Calculated properties

Q: What does LDA give for MnNF (space group Pmn21) (pressure: 2 GPa)?
A: The V/N is 9.2 A^3/atom.

Task: estimate the PBEsol+DMFT result for the Mn-Ni-Al compound Mn4NiAl5 (space group P4/mmm) (+1% isotropic strain within the (100) plane).
Answer: largest screened d-shell local moment in the paramagnetic phase 2.613 μ_B and maximum short-time (τ = 0) d-shell moment 3.008 μ_B

Task: estimate the LDA result for the Mg-La-Pt-Al compound MgLaPt2Al2 (space group P-3m1) (remark: doubtful: it includes the strain energy of another functional's geometry).
Answer: formation energy per atom -0.91 eV atom⁻¹

Task: estimate the PET-MAD-S 1.6 (machine-learned potential) result for ordered In0.4Ga0.6P0.8Sb0.2 (space group R3m).
Answer: bulk modulus K 65 GPa

Task: estimate the r²SCAN result for the vanadium selenide V3Se4 (space group P-1) (-1.5% uniaxial deformation along [001]) (remark: doubtful: it relaxed to a cell whose proportions differ from the given one's by over 8%).
Answer: highest spin moment of any atom 2.369 μ_B, ΔE vs. the undeformed cell 1.804 meV atom⁻¹ and uniaxial stress (tension positive) -1.831 GPa

Q: What does PBEsol give for PtAu2Ni4 (space group Cmmm)?
A: The crystal density is 14.60 g/cm^3, the average nearest-neighbor distance is 2.531 Å, the lattice parameter along the a axis is 3.446 Å, the cell parameter along the b axis is 20.39 Å, the length of lattice vector c is 2.667 Å and the d_avg (Ni site to first-shell neighbours) is 2.574 Å.

Task: estimate the PET-OMat-S+D3(BJ) (machine-learned potential) result for xenon (space group P63/mmc).
Answer: energy relative to fcc 1.34 meV atom⁻¹

Q: What does HSE06 give for TaPbNO2 (space group P4mm)?
A: The V/N is 13.8 A^3/atom.

Task: estimate the r²SCAN result for Cu2ZnSnO4 (space group P1) (remark: doubtful).
Answer: mh* (harmonic average over directions) 2.939 m₀

Task: estimate the PBEsol result for GaIn6P2Sb5 (space group R3m).
Answer: formation energy per atom -0.06 eV atom⁻¹

Task: estimate the rVV10 result for Sn2NiF6 (space group P-3) (spins ferromagnetic).
Answer: net magnetization 0.22 μB per atom

Q: What does HSE06 give for ordered Na0.25Li0.75NbO3 (space group Im-3m)?
A: The calculated lowest direct bandgap is 3.058 eV.

Task: estimate the PET-OMat-S (machine-learned potential) result for ordered ZnSn0.5Ge0.5As2 (space group Aem2).
Answer: formation energy per atom -0.14 eV atom⁻¹

Task: estimate the GW (G0W0 from r2SCAN) result for C3H20Cl2N2O5Pt (space group P-1) (at 2 GPa).
Answer: calculated Eg 4.67 eV

Task: estimate the HSE06+D3 result for tetragonal BiOBr (space group P4/nmm) (-4.5% biaxial strain in the (001) plane, other dimensions held).
Answer: average nearest-neighbor distance 2.546 Å, shortest O–neighbor distance in the first coordination shell 2.271 Å and maximum first-shell O–neighbour separation r_max 2.271 Å

Q: What does HSE06 give for MgAl2GeN4 (space group I-42m)?
A: The c33 is 255.8 GPa, the c44 is 170.8 GPa, the polycrystalline Poisson's ratio ν (Hill average) is 0.260, the longitudinal wave velocity of the polycrystalline aggregate is 9.318 km s⁻¹, the polycrystalline shear wave velocity is 5.307 km s⁻¹ and the elastic Debye temperature θD is 789.9 K.

Task: estimate the r²SCAN result for BaMoSe3 (space group P63/mmc).
Answer: V/N 26.3 A^3/atom

Task: estimate the PBEsol result for Ti2CSn (space group Ama2).
Answer: electronic density of states near the Fermi level (within about 0.2 eV) 0.831 states/eV per atom

Task: estimate the PBEsol result for scheelite-type yttrium vanadate.
Answer: mh* (harmonic average over directions) 2.104 m₀

Task: estimate the PBEsol result for AlGa2PTe3 (space group Cm).
Answer: formation energy per atom -0.31 eV atom⁻¹

Q: What does HSE06 give for the Al-Pb compound Al8Pb (space group I4/mmm)?
A: The formation energy per atom is 0.14 eV atom⁻¹.

Task: estimate the r²SCAN result for SnAg6SO8 (space group I41/amd) (under biaxial strain of +2% in the (110) plane, other dimensions fixed).
Answer: ΔE vs. the undeformed cell 4.223 meV atom⁻¹ and mean biaxial stress (tension positive) 2.586 GPa

Q: What does r²SCAN give for ZrHfN2 (space group P3m1)?
A: The V/N is 11.8 A^3/atom.

Task: estimate the PET-OMat-S (machine-learned potential) result for the strontium cobalt oxide SrCo2O3 (space group Cmmm).
Answer: V/N 13.7 A^3/atom

Task: estimate the WC result for the molybdenum manganese iridium germanide MoMnIrGe (space group F-43m) (+2% uniaxial deformation along [001]) (remark: doubtful).
Answer: electronic density of states near the Fermi level (within about 0.2 eV) 0.336 states/eV per atom, Fermi-surface average of vF 3.365 10⁵ m/s, degree of spin polarisation around EF 45.16 % and highest spin moment of any atom 2.620 μ_B

Q: What does HSE06 give for ordered Zn0.5Cd0.5CsF3 (space group P4/mmm) (pressure: 3 GPa)?
A: The calculated Eg is 5.57 eV.

Q: What does MACE-MPA-0 (machine-learned potential) give for Zr2MnCu (space group I4/mmm)?
A: The V/N is 17.3 A^3/atom.

Task: estimate the HSE06 result for TaNbN2 (space group Pmma).
Answer: formation energy per atom -1.24 eV atom⁻¹

Q: What does RS-DDH give for AuCa2O2Cl (space group R-3m) (under biaxial strain of +2% in the (0001) plane, other dimensions fixed)?
A: The calculated lowest direct bandgap is 4.930 eV.

Task: estimate the PBEsol result for V2CrRuN4 (space group P3m1).
Answer: electronic density of states near the Fermi level (within about 0.2 eV) 0.603 states/eV per atom

Q: What does HSE06 give for the indium lead iron chloride In2PbFeCl6 (space group R-3) (-2.4% uniaxial deformation along [11-20])?
A: The highest spin moment of any atom is 3.618 μ_B.

Task: estimate the PBEsol result for InAl3AsSb3 (space group Pmm2) (on the lattice of InAl3PSb3).
Answer: Voigt–Reuss–Hill shear modulus 27.85 GPa, Young's modulus (Voigt–Reuss–Hill average) 72.63 GPa, polycrystalline Poisson's ratio ν (Hill average) 0.304, longitudinal wave velocity of the polycrystalline aggregate 4.578 km s⁻¹ and polycrystalline shear wave velocity 2.431 km s⁻¹